{"formula": "HfTa2SnSe8", "sg": "P2/m, No. 10", "xc": "BEEF-vdW", "density of states within about 0.4 eV of the Fermi level [states/eV per atom]": 0.248}
{"formula": "YTaBi2O8", "sg": "Cmmm, No. 65", "xc": "DFT (r2SCAN)", "density of states within about 0.4 eV of the Fermi level [states/eV per atom]": 0.201}
{"formula": "Ba2SrRu3O9", "sg": "R-3m", "xc": "OFR2", "density of states within about 0.4 eV of the Fermi level [states/eV per atom]": 0.604}
{"formula": "CrGaBr2F", "sg": "P4/mmm, No. 123", "case": "spin-unpolarized", "xc": "DFT-PBEsol", "density of states within about 0.4 eV of the Fermi level [states/eV per atom]": 1.388, "energy relative to the ferromagnetic start [meV per Cr atom]": 1913}
{"formula": "Mn3Fe2Ni", "sg": "I4/mmm, No. 139", "xc": "DFT-PBEsol", "density of states within about 0.4 eV of the Fermi level [states/eV per atom]": 1.303, "spin polarisation near the Fermi level [%]": 44.58, "largest spin moment on one atom [μB]": 2.714}
{"formula": "TaNb6WC4", "sg": "P3m1, No. 156", "case": "(0001) biaxial strain, ε = +1%", "xc": "optB86b-vdW", "density of states within about 0.4 eV of the Fermi level [states/eV per atom]": 0.460}
{"formula": "Co2PdPtNi5", "sg": "P1, No. 1", "xc": "HSEsol", "remark": "doubtful: the cells may be in different spin or electronic states, so their differences needn't come from the stated change", "density of states within about 0.4 eV of the Fermi level [states/eV per atom]": 0.305, "spin polarisation near the Fermi level [%]": -35.34, "largest spin moment on one atom [μB]": 2.266}
{"formula": "Ni2AgS4", "sg": "P2/m", "case": "on the lattice of Pt2AgS4", "xc": "DFT (r2SCAN)", "density of states within about 0.4 eV of the Fermi level [states/eV per atom]": 0.421}
{"formula": "NpSi3", "sg": "P4/mmm", "case": "+2.4% biaxial strain in the (001) plane", "xc": "WC", "density of states within about 0.4 eV of the Fermi level [states/eV per atom]": 1.149, "largest spin moment on one atom [μB]": 2.526}
{"formula": "CaCoRuSiGe", "sg": "P4mm, No. 99", "xc": "DFT-PBEsol", "density of states within about 0.4 eV of the Fermi level [states/eV per atom]": 0.656}
{"formula": "CsUAgSe3", "sg": "Cmcm, No. 63", "xc": "DFT-PBEsol", "density of states within about 0.4 eV of the Fermi level [states/eV per atom]": 1.011, "spin polarisation near the Fermi level [%]": 99.09, "largest spin moment on one atom [μB]": 1.932}
{"formula": "AlGa5N5As", "sg": "P3m1, No. 156", "case": "pressurized to 12 GPa", "xc": "rev-vdW-DF2", "density of states within about 0.4 eV of the Fermi level [states/eV per atom]": 0.148}
{"formula": "Co4CuSe8", "sg": "F-43m, No. 216", "case": "+1% (111) biaxial strain, out-of-plane dimension fixed", "xc": "DFT (LDA)", "density of states within about 0.4 eV of the Fermi level [states/eV per atom]": 0.676}
{"formula": "ZrCrSi4C6", "sg": "Pmm2, No. 25", "xc": "DFT-PBEsol", "density of states within about 0.4 eV of the Fermi level [states/eV per atom]": 0.237, "spin polarisation near the Fermi level [%]": 6.16, "largest spin moment on one atom [μB]": 0.671}
{"formula": "HfScIr2", "sg": "P4_2/mmc, No. 131", "case": "uniaxial [100] strain of +1.2%", "xc": "DFT (r2SCAN)", "remark": "doubtful: the cells may differ in a second way, such as a distortion that only some of them made, so their differences needn't come from the stated change", "density of states within about 0.4 eV of the Fermi level [states/eV per atom]": 0.539}
{"formula": "NpSi2 (neptunium disilicide)", "sg": "C2/c, No. 15", "case": "(001) biaxial strain, ε = +3%", "xc": "hybrid DFT (HSE06)", "density of states within about 0.4 eV of the Fermi level [states/eV per atom]": 0.479}